Computed values

* Rh2CuSn in P4/mmm: r²SCAN interband contribution to ε2 at 3 eV 13, interband contribution to ε2 at 5 eV 6.6
* barium cobalt neptunium oxide BaCoNpO₅ in No. 15: HSE06 calculated band-gap energy 2.48 eV